Simulation summary

trigonal Hf2NbMn8Al (space group P3m1, #156) | r2SCAN meta-GGA | density: 8.49 g/cm³ | energy above competing phases: 35 meV/atom | cohesive energy: 4.19 eV/atom | states at Fermi level: 0.73 per eV per atom
orthorhombic RbInTe (space group Pnma, #62) | rev-vdW-DF2 | volume: 39 Å³ per atom
V5Se8 (space group C2/m) | r2SCAN+rVV10 | largest atomic moment: 2.10 μB | magnetisation: 0.00 T | size of the spin polarisation at Fermi level: 0.00 %
Na2Zn3 (space group Immm), (011) surface | r2SCAN meta-GGA | work function: 3.1 eV
tetragonal Cu8MgZn15Al8S32 (space group I-4, #82) | B3LYP | density: 3.55 g/cm³ | energy above competing phases: 1 meV/atom
trigonal Ti2GeO6 (space group P-31m, #162) | r2SCAN+U+rVV10 | shear modulus: 144 GPa | Young's modulus: 364 GPa
orthorhombic dicobalt silicide (space group Pnma, #62), (001) face | r2SCAN meta-GGA | work function: 4.6 eV
cubic YZn2 (space group Fd-3m, #227) | r2SCAN+rVV10 | density: 6.56 g/cm³ | energy above competing phases: 66 meV/atom | cohesive energy: 2.95 eV/atom | states at Fermi level: 0.51 per eV per atom